When ordered K₀.₅Li₀.₅NbO₃ (R3) is calculated with HISS, the directional harmonic mean hole mass ⟨1/mh*⟩⁻¹ is 1.421 m₀ and the highest zone-center phonon frequency of the computed cell is 980.2 cm-1.

We ran DFT (PBEsol) on KNbS₃ (R3̄) (remark: doubtful) and found that its directional harmonic mean hole mass ⟨1/mh*⟩⁻¹ is 0.627 m₀.

When ordered Ga₀.₆Al₀.₄As₀.₄Sb₀.₆ (R3m) is calculated with r2SCAN meta-GGA, the directional harmonic mean hole mass ⟨1/mh*⟩⁻¹ is 0.138 m₀.

We ran r²SCAN+rVV10 on MoSeTe (Cm) and found that its directional harmonic mean hole mass ⟨1/mh*⟩⁻¹ is 1.202 m₀ and its highest zone-center phonon frequency of the computed cell is 323.0 cm-1.

We ran DFT (PBEsol) on Mg5Hg3S8 (P3m1) and found that its directional harmonic mean hole mass ⟨1/mh*⟩⁻¹ is 0.347 m₀.

When MoRe₂S₅Se (Cm) is calculated with r2SCAN meta-GGA, the directional harmonic mean hole mass ⟨1/mh*⟩⁻¹ is 1.614 m₀.

When Al₆GaSb₇ (R3m) is calculated with vdW-DF3-opt2, the directional harmonic mean hole mass ⟨1/mh*⟩⁻¹ is 0.139 m₀.

When AgCs₃K₂Sb₂ (R3̄m) is calculated with OFR2 (remark: doubtful), the directional harmonic mean hole mass ⟨1/mh*⟩⁻¹ is 1.236 m₀.

We ran DFT (PBEsol) on ordered Mg₀.₂₅Hg₀.₅Zn₀.₂₅S (P3m1) and found that its directional harmonic mean hole mass ⟨1/mh*⟩⁻¹ is 0.213 m₀, its Hill shear modulus is 18.54 GPa, its Young's modulus (Voigt–Reuss–Hill average) is 50.58 GPa, its C11 is 85.39 GPa and its C12 is 50.77 GPa.

When CaO₅PbZr (P1̄) is calculated with r2SCAN meta-GGA, the directional harmonic mean hole mass ⟨1/mh*⟩⁻¹ is 2.320 m₀ and the highest zone-center phonon frequency of the computed cell is 703.7 cm-1.

When ordered Ba₀.₇₅Sr₀.₂₅CaSn (Pm) is calculated with DFT (PBEsol) (remark: doubtful: the gap is so narrow that the bands may be inverted), the directional harmonic mean hole mass ⟨1/mh*⟩⁻¹ is 0.484 m₀.

When B₂GeMgO₆ (R3̄) is calculated with r2SCAN meta-GGA, the directional harmonic mean hole mass ⟨1/mh*⟩⁻¹ is 1.445 m₀.

When CrF₆Sb (R3̄) is calculated with r2SCAN meta-GGA, the directional harmonic mean hole mass ⟨1/mh*⟩⁻¹ is 3.628 m₀ and the largest local spin magnetic moment μ_spin is 2.561 μB.

When AuCoS₂ (R3̄m) is calculated with r2SCAN meta-GGA, the directional harmonic mean hole mass ⟨1/mh*⟩⁻¹ is 0.790 m₀ and the highest zone-center phonon frequency of the computed cell is 438.6 cm-1.

We ran MS-B86bl on Cl₄K₂Ni (P4/mmm) (remark: doubtful) and found that its directional harmonic mean hole mass ⟨1/mh*⟩⁻¹ is 6.914 m₀.

We ran MS-B86bl on AgGeInS₄ (I4̄) (remark: doubtful) and found that its directional harmonic mean hole mass ⟨1/mh*⟩⁻¹ is 1.090 m₀.